Computed values

With r²SCAN+rVV10, we obtain for the etch step (*Ge)(*Si)Ge(OH)2 + H2O(g) → (*Si)Ge(OH)3 + *GeH (H2O breaking the Ge-Ge back bond; once the site has reacted with 1 H2O) on Si0.5Ge0.5(100)-(2×1), with one H on each dimer atom (at the Ge that starts bonded to O at 1.79, O at 1.80, Si at 2.40 and Ge at 2.44 Å, whose 2.44 Å bond breaks, 1.22 nm² cell) (remark: its k-points omit Γ, so the gap may be too wide; one random arrangement of the alloy) a calculated gap of the thin slab with its surface states (before the step) of 1.70 eV, a calculated gap of the thin slab with its surface states (at the transition state) of 1.55 eV and a calculated gap of the thin slab with its surface states (with the products adsorbed) of 1.81 eV. Calculations on the W-Y pair (W(Hf)–Y(Zr)) in ordered Hf₀.₅Zr₀.₅O₂ (space group Pc) (polar orthorhombic phase, Hf and Zr in alternate (001) planes, charge -1, spin 1, about C1 symmetry, nucleus: O with 1 W at 2.10 Å, 2 Zr at 2.15 to 2.30 Å and 1 Hf at 2.22 Å, 2.1 Å from the atom with the most spin) with r²SCAN on HSE06 geometries (remark: the sign means little, as η is near 1) yield a quadrupole coupling eQVzz/h of ¹⁷O of -1.41 MHz. Calculations on an O atom (bonded to 3 In; 3.61 Å from the defect) at an O vacancy (charge 0; the missing O was bonded to 3 In and 1 Ga; nearest metals In at 1.8 Å, In at 2.0 Å, Ga at 2.1 Å, In at 2.7 Å and Ga at 3.7 Å) in amorphous indium-gallium oxide (3:1 In:Ga) with LAK on r²SCAN geometries (remark: such values missed their lab check; a learned potential made the glass; it may ionize in a larger cell; the sign means little, as η is near 1) yield a quadrupole coupling C_Q of ¹⁷O of -2.59 MHz. Calculations on the band of the symmetric Ge-H stretch of GeH3 bonded to Si (2 modes per cell) at the reacting site after the step Ge2H6(g) → GeH3* + GeH3* (at two neighbouring top atoms (bare Si and bare Si)) on otherwise H-covered Si(111) (1.2 nm² cell) with GGA-PBEsol (remark: not checked against measurements; the product may have lower forms; rough, from few k-points) yield an infrared intensity (per cell, summed over both in-plane directions) of 1.0 km/mol. With PBEsol on HSE06 geometries, we obtain for Cu on Si's site in 3C-SiC (space group F-43m) (3C polytype, charge -2, spin 1/2, about C1 symmetry, nucleus: Si with 4 C at 1.83 to 1.91 Å, 3.05 Å from the atom with the most spin) a net spin on the atom (in its Voronoi cell) of 0.010 electrons. With r²SCAN+rVV10, we obtain for (001)-oriented polar orthorhombic ZrO₂ (space group Pca2_1) between short-circuited (110)-oriented tungsten electrodes (8 cation planes thick, bcc W strained to fit the film, abrupt single-domain model, polarization counted from cubic fluorite, with 1 O removed for each outermost cation at its top interface, polarized toward the top interface, planes counted from the interface that the polarization points away from) (remark: not checked against measurements) a mean cation Bader charge in cation plane 1 of 2.43 e, a mean cation Bader charge in cation plane 2 of 2.68 e, a mean cation Bader charge in cation plane 3 of 2.68 e, a mean cation Bader charge in cation plane 4 of 2.68 e, a mean cation Bader charge in cation plane 5 of 2.68 e and a mean cation Bader charge in cation plane 6 of 2.68 e. Calculations on HfO₂:(Si,Sn) in the polar Pca2₁ phase, on 6.25% and 6.25% of cation sites respectively (stress-free, one quasi-random Hf28Si2Sn2O64 cell, uniform polarization reversal through the tetragonal structure) with r²SCAN+rVV10 (remark: not checked against measurements; the polar phase is strongly distorted; the path passes a structure below both polar states; the tetragonal structure is distorted) yield a switching barrier of 20.6 meV per formula unit. With LAK on r²SCAN geometries, we obtain for the P-4m2 phase of Si₃Ge with boron substituted for 1.04% of its silicon atoms (3.8×10²⁰ dopants per cm³) (ordered alloy, periodic array of neutral dopants, site beside 4 Si, at the undoped r2SCAN lattice, site symmetry -42m, no spin-orbit coupling) (remark: not checked against measurements; another form is close in energy, and other methods may prefer it) a Fermi level below the valence band edge (undoped host with as many holes in rigid bands) of 0.182 eV and a density of states at the Fermi level (undoped host with as many holes in rigid bands) of 3.4e+21 per eV per cm³. Calculations on a Ga atom (bonded to 5 O; 3.80 Å from the defect) at an O vacancy holding one H (charge +1; as H on metal; the missing O was bonded to 1 In, 1 Ga and 1 Zn; nearest metals In at 1.7 Å, Zn at 2.1 Å, Ga at 2.4 Å, In at 3.2 Å and In at 3.4 Å) in a-InGaZnO (In:Ga:Zn = 2:3:1) with HSE06 on r²SCAN geometries (remark: such values missed their lab check; a learned potential made the glass; includes a lasting rearrangement of the glass; the sign means little, as η is near 1) yield a quadrupole coupling C_Q of ⁷¹Ga of 10.8 MHz. With r²SCAN, we obtain for a Zn atom (bonded to 4 O; 3.38 Å from the defect) at an O vacancy (charge 0; the missing O was bonded to 1 Ga and 3 Zn; nearest metals Ga at 1.4 Å, Zn at 1.6 Å, Zn at 2.2 Å, Zn at 2.3 Å and Zn at 3.2 Å) in amorphous Ga-Zn oxide (Ga:Zn = 1:2) (remark: such values missed their lab check; a learned potential made the glass) a quadrupole coupling C_Q of ⁶⁷Zn of 8.7 MHz and a field-gradient asymmetry η of 0.48. With harmonic transition-state theory on r²SCAN+rVV10//rev-vdW-DF2, we obtain for the fragmentation of adsorbed Al(CH₂CHCH₂)(C₂H₅)₂ into Al(CH₂CHCH₂)(C₂H₅) and C₂H₅ adspecies on Al-terminated Ni₂Al₃(10-11) (remark: the same calculation in rev-vdW-DF2 missed its lab check on barriers; the barrier may be too low, as DFT didn't follow the whole path) a log10 of the forward rate constant in s⁻¹ (200 °C) of 9.6, a log10 of the forward rate constant in s⁻¹ (300 °C) of 10.1, a log10 of the forward rate constant in s⁻¹ (400 °C) of 10.4, a log10 of the backward rate constant in s⁻¹ (300 °C, per site at unit coverages) of 4.6 and a log10 of the reaction probability per collision from the gas (300 °C) of 0.0. Calculations on the reaction Si2H6* → SiH3SiH2* + H* on Ru/Si-terminated CsCl-type RuSi(110) precovered with 6.2 CO per nm² (0.97 nm² cell) with optB88-vdW//rev-vdW-DF2 (remark: the same calculation in rev-vdW-DF2 missed its lab check on clean surfaces' barriers; an adsorbate has partly split; an adsorbed state may be short-lived; it may split as it lands; the saddle has no imaginary mode on a rigid slab; the top lies below the separated reactants or products) yield an activation barrier from the adsorbed reactant of -0.03 eV. With r²SCAN, we obtain for the B-La pair (B(Si)–La(Hf)) in zircon-type hafnium silicate (charge -1, Cs symmetry, local vibrational mode: the 2nd highest of 2, mostly of atoms other than the defect's B, in a phonon gap) (remark: may lie within the host's longitudinal optical band) a share of the mode's kinetic energy (on an O 1.48 Å from the defect's B) of 0.20, a share of the mode's kinetic energy (on an O 1.46 Å from the defect's B, the higher in share of 2 such) of 0.14, a share of the mode's kinetic energy (on an O 1.46 Å from the defect's B, the lower in share of 2 such) of 0.14, a share of the mode's kinetic energy (on an O 1.49 Å from the defect's B) of 0.13 and a share of the mode's kinetic energy (on the defect's B) of 0.09. Calculations on an H atom (of a hydroxyl; nearest O at 0.970 and 2.37 Å; its O has Ga at 1.91 Å (which has 4 O), Ga at 1.94 Å (5 O)) at interstitial H (charge +1; as a hydroxyl; nearest metals Ga at 2.4 Å, Ga at 2.5 Å, Ga at 2.9 Å, Ga at 3.0 Å and Ga at 3.0 Å) in amorphous gallium-zinc oxide (5:1 Ga:Zn) with HSE06 on r²SCAN geometries (remark: such values missed their lab check, which had only other elements; a learned potential made the glass) yield a quadrupole coupling C_Q of ²H of 0.282 MHz and a field-gradient asymmetry η of 0.09. Calculations on an Ga atom occupying an Ni site in amorphous Ni₅₅W₄₅ (mean over sites) with RPBE on r²SCAN geometries (remark: not checked against measurements; a learned potential made the glass; some hops end in hardly any well; only 2 sites gave a value; sites were chosen for an easy hop of the host's atom) yield a barrier to hop into a neighbouring Ni vacancy of 0.80 eV. With r²SCAN, we obtain for an O atom (bonded to 2 Ga and 1 Zn; 3.71 Å from the defect) at interstitial H (charge +1; as a hydroxyl; nearest metals Ga at 2.3 Å, Zn at 2.6 Å, Zn at 2.6 Å, Ga at 3.0 Å and Zn at 3.3 Å) in amorphous gallium-zinc oxide (2:1 Ga:Zn) (remark: not checked against measurements; a learned potential made the glass; without the cell's charged background, about 0.2 eV higher per unit of positive charge; with the core hole its sign may differ) an initial-state O 1s binding-energy shift (relative to its element's mean in the defect-free film) of 0.16 eV and an initial-state O 1s binding-energy shift (relative to the same atom without the defect) of -0.14 eV.